Calculated properties

| Compound | Symmetry | Case | Theory | Remark | Result | lab value |
|---|---|---|---|---|---|---|
| orthorhombic FeIrO4 | Cmmm | - | r²SCAN | - | modulus of elasticity in shear 92 GPa; modulus of elasticity in tension 243 GPa | - |
| hexagonal Sc2NS | P63/mmc | - | r²SCAN | - | modulus of elasticity in shear 109 GPa; modulus of elasticity in tension 262 GPa | - |
| monoclinic La2Co2Ge2C | C2/m | (001)-oriented surface | r²SCAN | - | E_surf 0.84 J m-2 | - |
| rhombohedral Rb2Pd(BrO3)6 | R-3 | (10-11)-oriented surface, on: cation | r²SCAN | - | energy of adsorption of CO at a metal or metalloid ion site -0.16 eV; energy of adsorption of H2O at a metal or metalloid ion site -0.56 eV; cation-site adsorption energy of CO relative to that of H2O 0.40 eV | - |
| Ag2O3 | Fdd2 | - | r²SCAN | - | formation energy from the elements -0.04 eV per atom | formation enthalpy 0.0703 eV/atom (298 K) |
| tetragonal La4Pd3GeSb8 | P-42m | no spin | r²SCAN+rVV10 | - | formation energy from the elements -0.91 eV per atom | - |
| tetragonal Fe4Pt | I4/m | double counting: fixed, kelvin: 600 | r²SCAN+DMFT at 600 K with a fixed double counting | - | DMFT magnetic-ion character of the band-edge states (lesser of the two edge values, 0 if there is no gap or a broad band defines it) 0.00 % | - |
| Y4Rh9Si5 | R-3m | (0001) surface | r²SCAN | - | r²SCAN ΔE_ads(H) -0.67 eV; r²SCAN ΔE_ads(S) -2.784 eV; r²SCAN adsorption energy difference ΔE_H* − ΔE_S* 2.11 eV | - |
| cubic SrTiO3 | Pm-3m | interstitial Zn | a hydrogen-like model (on r²SCAN's band mass) | a hydrogen-like estimate | donor level below the CBM 0.00 eV; distance of the deepest charge transition level from the closer band edge 0.00 eV | - |
| tetragonal LiTiO2 | I41/amd | - | r²SCAN | - | net magnetization 0.00 μB/atom | - |
| tetragonal ordered Hf0.2Zr0.8C | I4/mmm | (110)-oriented surface | r²SCAN | - | E_surf 1.74 J m-2 | - |
| cubic Mn2VGe | F-43m | - | r²SCAN | - | net magnetization 1.25 μB/atom | - |